First-principles data

SnSi2O6 in C222 was studied in DFT (PBEsol), where its ΔE_f equals -2.3 eV atom⁻¹. Rb₂Na₂OBr₂ in I4/mmm, tetragonal was studied in PBE+D3(BJ) (remark: doubtful), where its hole eff. mass (directional harmonic avg.) equals 1.264 m₀. ordered Ge₀.₅Si₀.₅O₂ in F4̄3m, cubic was studied in DFT (PBE), where its ΔE_f equals -2.1 eV atom⁻¹. Within DFT (PBE), Mn2FeCo in Pmm2 (remark: doubtful) is found to have a density of states within about 0.2 eV of the Fermi energy of 1.164 states/eV per atom, an average Fermi velocity of 2.700 10⁵ m/s, a Hill shear modulus of 165.4 GPa, a polycrystalline Young's modulus (Hill) of 417.1 GPa, a Poisson's ratio ν_H in the Hill approximation of 0.261 and a longitudinal wave velocity of the polycrystalline aggregate of 7.560 km/s.